Computed values

formula, symmetry, experiment, functional, ΔEf [eV per atom]
manganese(IV) sulfate, P-3, -, r2SCAN+U+rVV10, -1.5
Cr2Si5O12, P-1, -, r2SCAN+U, -2.8
Sc2WN4, Fd-3m, -, r²SCAN, -1.4
SrCoMoN3, P2_1/c, -, r²SCAN, -0.6
phosphorus pentasulfide, R3c, P2S5 (P-1): formation enthalpy -186 kJ/mol, r2SCAN+rVV10, -0.2
silicon ditelluride, Ibam, -, rev-vdW-DF2, 0.0
FeNb5O14, P-1, -, r²SCAN, -2.7
MgScGaO4, P4122, -, r2SCAN+U, -3.0